First-principles data

Calculations on a (301)-oriented Li2GeN2 surface (No. 122) with DFT (r2SCAN) yield a surface energy σ of 1.41 J/m².
With DFT (r2SCAN), we obtain for a (10-17)-oriented CaGdO2 surface (No. 166) a surface energy σ of 0.82 J/m².
With DFT (r2SCAN), we obtain for a (110)-oriented MgInGaO4 surface (No. 74) a surface energy σ of 1.41 J/m².
With DFT (r2SCAN), we obtain for the (111) surface of Lu2Sn2O7 (Fd-3m) a surface energy σ of 1.30 J/m².
Calculations on the (210) surface of Na3OBr (Pm-3m) with DFT (r2SCAN) yield a surface energy σ of 0.60 J/m².
Calculations on the (111) surface of Mn2CoAl2B2 (Cmmm) with DFT (r2SCAN) yield a surface energy σ of 2.12 J/m².
With r2SCAN+rVV10, we obtain for a (11-1)-oriented cesium hydrosulfide surface (No. 11) a surface energy σ of 0.13 J/m².
With DFT (r2SCAN), we obtain for a (10-10)-oriented D88 pentatitanium trisilicide surface a surface energy σ of 2.28 J/m².
With DFT (r2SCAN), we obtain for a (001)-oriented Sc2Mg2Pd surface (No. 139) a surface energy σ of 0.81 J/m².
Calculations on a (11-20)-oriented CaPd5 surface (No. 191) with DFT (r2SCAN) yield a surface energy σ of 1.42 J/m².
Calculations on a (001)-oriented Ba7Eu(O2)8 surface (No. 8) with DFT (r2SCAN) yield a surface energy σ of 0.31 J/m².
With DFT (r2SCAN), we obtain for a (131)-oriented Mo3CoB3 surface (No. 63) (spin-unpolarized) a surface energy σ of 3.32 J/m².
Calculations on a (11-20)-oriented La7RhTi8Sb8O48 surface (No. 149) with DFT (r2SCAN) (remark: perhaps lowered by a distortion) yield a surface energy σ of 1.71 J/m².
With DFT (r2SCAN), we obtain for a (201)-oriented Ni3Si4 surface (No. 62) (spin-unpolarized) a surface energy σ of 1.40 J/m².
Calculations on a (107)-oriented Fe5Ni2 surface (No. 139) with DFT (r2SCAN) yield a surface energy σ of 2.40 J/m².
With DFT (r2SCAN), we obtain for a (001)-oriented BaCu3O4 surface (No. 65) a surface energy σ of 0.58 J/m².
With r2SCAN+rVV10, we obtain for a (10-17)-oriented Bi2Sb2S3 surface (No. 166) a surface energy σ of 0.60 J/m².
Calculations on a (201)-oriented In4Se3S2 surface (No. 12) with r2SCAN+rVV10 yield a surface energy σ of 0.37 J/m².
Calculations on a (102)-oriented K2(N3)Br surface (No. 127) with DFT (r2SCAN) yield a surface energy σ of 0.23 J/m².
With DFT (r2SCAN), we obtain for a (110)-oriented CaPd5P2 surface (No. 71) a surface energy σ of 1.06 J/m².
Calculations on the (100) surface of Ti2VPd (Fm-3m) with DFT (r2SCAN) yield a surface energy σ of 2.08 J/m².
With DFT (r2SCAN), we obtain for the (10-12) surface of C40 NbSi2 (P6222) a surface energy σ of 2.25 J/m².
Calculations on the (001) surface of BaAs3 (C2/m) with r2SCAN+rVV10 yield a surface energy σ of 0.50 J/m².
Calculations on a (210)-oriented NaSrHfNbO6 surface (No. 216) with DFT (r2SCAN) yield a surface energy σ of 1.43 J/m².